First-principles data

Ni₂Cu₂RhNb (Imm2) by PET-OMat-S (machine-learned potential) -> bulk elastic modulus 201 GPa
Ag₃K₃SbAs (R3m) by r2SCAN meta-GGA -> cell volume per atom 29 A^3/atom